Computed values

- ordered SnMoS₂.₅Se₁.₅ (space group Cm, No. 8), substitutional P impurity at the S site (next to 3 Sn), 1/15 substitution: HSEsol (remark: doubtful) net spin moment of the cell 0.000 μB, largest spin moment on one atom 0.228 μB
- In₅GaSe₆ (space group P3m1, No. 156), substitutional Pb impurity at the In site (site 2 of 5), 1/20 substitution: rVV10 (remark: doubtful: the moment doesn't fit the electron count, so bands are partly filled on this k-mesh) calculated gap between filled and empty levels 0.000 eV